Simulation summary

unsupported (111) nanosheet comprising 5 cationic layers of orthorhombic Pca21-HfO₂, top and bottom surfaces each with 4 NH replacing oxygen per 45 Å² cell, polar direction c by one-shot HSE06 on r2SCAN+rVV10 orbitals and geometries (remark: not checked against measurements; sensitive to the arrangement of H; the k-mesh can miss a band edge) => electron affinity (from the bulk band edge, polarization's positive face) -0.68 eV, electron affinity (from the bulk band edge, polarization's negative face) 0.93 eV
Si0.5Ge0.5(100), with OH on each dimer's Si and H on its Ge, on alternate sides of the row, band of the bend of GeH bonded to three Si (mixed with the bend of GeH bonded to two Ge and Si; 2 modes per cell), supercell cross-section 1.2 nm² by r2SCAN+rVV10 (remark: not checked against measurements; this method's intensities are noisy on Si and Ge, and weak ones by twofold or more; one random arrangement of the alloy) => infrared intensity (per cell, field normal to the surface) 1.8 km/mol
phosphosilicate glass with one P to eight Si (modelled as Si32P4O74), reaction P-O + NH3 → P-NH2 + H-O of one molecule with one P-O bond, at one 1.57 Å bond picked as typical, with the attacked P bonded to 4 O, and the leaving O to 1 P and 1 Si at an angle of 134° to the bond by rev-vdW-DF2 on r2SCAN+rVV10 geometries (remark: the same calculation in r2SCAN+rVV10 missed its lab check on reaction energies; the glass is a bond-switching model; other bonds change too) => reaction energy (from the free gas and the empty glass, negative if favourable) 0.35 eV
HCHO adsorbate on NH₂/NH-terminated β-Si₃N₄(0001) (6.0 NH₂ nm⁻², 6.0 NH nm⁻²), undissociated, 0.67 molecules/nm² by r2SCAN+rVV10 (remark: at best metastable, as a reacted form is lower in r2SCAN+rVV10) => deformation energy of the surface 0.04 eV, deformation energy of the adsorbate 0.01 eV, interaction energy of the deformed adsorbate and surface -0.45 eV, nonlocal dispersion term of the adsorption energy -0.14 eV, zero-point energy change on adsorption 0.06 eV, highest harmonic wavenumber of the adsorbate 2958 cm-1
bare Al(111) surface, F atom (in F5Mo; bonded to Mo, and to Al of the surface; one of 4 alike) of the adsorbed product of the step MoF6 → MoF5* + F*, areal coverage of 0.91 per square nanometer by RPBE ΔSCF on r2SCAN+rVV10 geometries (remark: its lab check passed, but had no case like this; the product may have lower forms) => core-level F 1s binding energy (from the Fermi level, calibrated to one measured line) 685.23 eV
alpha-quartz SiO2 (P3221), As on Si's site next to C on Si's site, charge 0, spin 1/2, about C1 symmetry, nucleus: O with 1 C at 1.38 Å and 1 As at 1.90 Å, 1.9 Å from the atom with the most spin by DFT-HSE06 (remark: this charge is never the stable one) => isotropic ¹⁷O hyperfine coupling a -97.2 MHz, axial ¹⁷O hyperfine coupling b (A∥ = a + 2b) -49.0 MHz, quadrupole coupling eQVzz/h of ¹⁷O -9.50 MHz, field-gradient asymmetry η 0.89, net spin on the atom (in its Voronoi cell) 0.264 electrons, net s spin on the atom (in its PAW sphere) 0.013 electrons
a-InGaZnO₄ (cooling rate 270 K/ps), In atom (bonded to 6 O; to 5 O without the defect; 3.50 Å from the defect) at an O vacancy holding two H (charge +2; as one H on metal and a hydroxyl; the missing O was bonded to 2 Ga and 1 Zn; nearest metals Ga at 1.8 Å, Zn at 1.9 Å, Ga at 2.4 Å, In at 2.8 Å and Zn at 3.6 Å) by DFT-r2SCAN (remark: such values missed their lab check, which had only other elements; a learned potential made the glass; includes a lasting rearrangement of the glass) => quadrupole coupling C_Q of ¹¹⁵In -278 MHz, field-gradient asymmetry η 0.55
cubic yttrium oxide, defect pair of N at the O position and an O vacancy defect, at the energy minimum of the migration path by DFT-HSE06 (remark: a rival form or path lies close; not checked against measurements) => lowest principal value of the elastic dipole (positive if it expands the crystal) (charge +1, Fermi level at the valence band top) -0.2 eV, middle principal value of the elastic dipole (positive if it expands the crystal) (charge +1, Fermi level at the valence band top) 5.6 eV, highest principal value of the elastic dipole (positive if it expands the crystal) (charge +1, Fermi level at the valence band top) 6.6 eV